Simulation summary

At the optB88-vdW//rev-vdW-DF2 level, HCOOH adsorbed on (101̄5)-oriented ruthenium after prior adsorption of 1.8 C₅H₅ groups per nm² (slab area 1.69 × 10⁻¹⁴ cm² per cell) (remark: the same calculation in rev-vdW-DF2 missed its lab check on clean surfaces; an adsorbed state may be short-lived; the clean surface's cell may differ in width) shows a shift in adsorption energy vs. the clean surface (positive if weaker) of 0.07 eV.